First-principles data

bare Si(100) in the p(2×2) buckled-dimer reconstruction, Cl atom (bonded to Si of the surface) of reacted SiHCl3 (split into Cl2HSi (on Si) and Cl (on Si)), surface coverage 0.85 nm⁻² / r2SCAN ΔSCF on r2SCAN+rVV10 geometries (remark: its lab check passed, but had no case like this; other products may be lower) / BE(Cl 2p3/2) relative to E_vac of the surface prior to adsorption (single-line experimental calibration) 204.06 eV
single W adatom on the Ru(0001) surface whose outermost layer is one-quarter Ni / r2SCAN+rVV10 (remark: the added element's arrangement is assumed) / nearest-neighbor Ru distance at the saddle point of the minimum-barrier hop 2.22 Å / saddle-point height over the outermost atom of the clean surface, lowest-energy hopping path 1.54 Å / Bader charge at the saddle point of the lowest-barrier hop 0.51 e / magnitude of the adatom's Hirshfeld spin moment at the transition state of the lowest-barrier hop 0.00 μ_B
reduced-density amorphous InGaZnO4 (ρ = 4.75 g cm⁻³), O atom (neighbours Ga at 1.82 Å (which has 4 O), Zn at 1.90 Å (4 O), In at 2.10 Å (4 O); 3.04 Å from the defect) at an O vacancy (charge +1; the missing O was bonded to 1 In and 1 Ga; nearest metals Ga at 1.9 Å, In at 1.9 Å, In at 3.2 Å, Zn at 3.5 Å and Zn at 3.9 Å) / DFT-r2SCAN (remark: a learned potential made the glass; this form is never the stable one in HSE06) / s-channel spin population in the atom's projector augmented-wave sphere 0.004 electrons / p-electron spin moment of the atom within its PAW sphere 0.069 electrons
In(NMe2)3 adsorbed on hydroxylated bixbyite In2O3(111), with 3.4 bridging OH per nm², coverage 0.56 per nm², reacted: InC6H19N3 (with H from the surface, on In and O) / RPBE-D3//r2SCAN+rVV10 (remark: not checked against measurements; counts from the monomer, though the vapour can be largely dimers; other products may be lower) / E_ads for reactive adsorption from the gas phase (negative if exothermic) -2.63 eV
gaseous InCl2(NMe2), name: dichloro(dimethylamido)indium / binary-encounter-Bethe (BEB) theory on Hartree-Fock orbitals with an ωB97M-V threshold (remark: not checked against measurements) / rate coefficient for ionization by electron impact (Maxwell–Boltzmann distribution, k_BT_e = 2 eV) 4.3e-16 m³/s / rate coefficient for ionization by electron impact (Maxwell–Boltzmann distribution, k_BT_e = 3 eV) 3.3e-15 m³/s / rate coefficient for ionization by electron impact (Maxwell–Boltzmann distribution, k_BT_e = 5 eV) 2.2e-14 m³/s / rate coefficient for ionization by electron impact (Maxwell–Boltzmann distribution, k_BT_e = 10 eV) 1.1e-13 m³/s
bare TiN(100) surface, Br atom (bonded to Hf, and to Ti of the surface; one of 4 alike) of intact adsorbed HfBr4, surface coverage 0.86 nm⁻² / PBEsol ΔSCF on r2SCAN+rVV10 geometries (remark: its lab check passed, but had no case like this) / Br 3d5/2 core-electron binding energy (CEBE) from EF on a scale anchored to one measured line 69.84 eV
CH2BrI → CHBrI + H (gas phase) / B2GP-PLYP-D3(BJ)//ωB97X-D3(BJ) (remark: not checked against measurements) / bond dissociation energy D_0 4.03 eV
4H-silicon carbide, silicon-site vacancy (V(Si)), 4H polytype, charge -1, spin 3/2, on the hexagonal site of Si, about C3v symmetry, nucleus: C with 3 Si at 1.83 Å, with the most spin, mean of 4 alike / PBEsol on HSE06 geometries / ¹³C isotropic hyperfine parameter a_iso 36.4 MHz / ¹³C anisotropic hyperfine parameter b (A∥ = a + 2b) 15.5 MHz / local spin population from Voronoi analysis 0.550 electrons